Simulation summary

| Formula | System | Functional | Remark | Result |
|---|---|---|---|---|
| amorphous oxide of In and Ga in the atomic ratio 2:1 | O atom (bonded to 3 In at 2.09 to 2.14 Å), melt-quench model no. 2, without defects | r2SCAN | such values missed their lab check; a learned potential made the glass | ¹⁷O quadrupole coupling constant (C_Q) -3.04 MHz; electric-field-gradient (EFG) asymmetry η 0.86 |
| SiOCH, modeled as methylated amorphous SiO2 with 2.8 Si-CH3 and 1.4 OH per nm² | reaction OH* + OctPO3H2 → C8H18O3P* + H2O (OctPO3H2 = octylphosphonic acid), 2.90 nm² slab cell, gas phase at 10 Pa | transition-state theory on rev-vdW-DF2//r²SCAN+rVV10 | not checked against measurements; one patch of a glass that a learned potential made; the slab may have a lower form | Arrhenius-form activation energy for release of the gaseous product from the surface at 250 °C 0.34 eV; log10 of the desorption rate constant of the gaseous product in s⁻¹ at 250 °C 11.8 |
| amorphous Si3N4 with 4.3 NH2 and 4.3 NH per nm², carrying the product of Ru(tmm)(CO)3 → Ru(tmm)(CO)2* + CO | H2 adsorbed, 1.16 nm² slab cell, gas phase at 10 Pa | transition-state theory on optB88-vdW//r²SCAN+rVV10 | not checked against measurements; one patch of a glass that a learned potential made; the slab has a lower form | lg θ_eq for molecular adsorption at 250 °C, with no reactions considered -7.6 |
| gaseous Mn(MeCp)(CO) | name: carbonyl(methylcyclopentadienyl)manganese | ωB97M-V//ωB97X-D3(BJ) | spin-contaminated | Mn 3d contribution to the orbital occupied by the extra electron at the optimized anion geometry 38 %; C 2p contribution to the orbital occupied by the extra electron at the optimized anion geometry 36 %; O 2p contribution to the orbital occupied by the extra electron at the optimized anion geometry 20 %; excess-electron orbital weight outside the occupied free-atom shells (relaxed anion) 5 %; r.m.s. radius of the attached electron's orbital in the geometry-optimised anion 1.7 Å |